With rev-vdW-DF2//r²SCAN+rVV10, we obtain for the reaction O-H* + Hf(NMe2)4 → O-Hf(NMe2)3* + HNMe2 (Hf(NMe2)4 = tetrakis(dimethylamido)hafnium) at a full inhibitor layer of acetic acid (bound by AcOH + OH* → C2H3O2* + H2O; 0.7 per nm²) on SiOCH model surface of methylated a-SiO2 (2.8 Si-CH3/nm², 1.4 OH/nm²) (1.45 nm² of surface per supercell) (remark: not checked against measurements; one patch of a glass that a learned potential made; the slab may have a lower form; the top may be a constrained point on the way into the layer) a transition-state energy (relative to the separated reactants) of -0.21 eV.